Simulation summary

compound, case, functional, remark, ¹¹⁵In quadrupolar coupling constant C_Q [MHz]
low-density amorphous InGaZnO4 (5.24 g/cm³), "In atom (bonded to 6 O; 3.26 Å from the defect) at an O vacancy (charge +2; the missing O was bonded to 2 Ga and 1 Zn; nearest metals Zn at 2.3 Å, Ga at 2.5 Å, Ga at 2.7 Å, In at 3.3 Å and Ga at 3.8 Å)", LAK on r²SCAN geometries, "such values missed their lab check, which had only other elements; a learned potential made the glass; includes a lasting rearrangement of the glass", -320